DFT results

r²SCAN run on orthorhombic Tc3Fe13 (011) surface (Amm2) finished: surface energy = 2.68 J/m2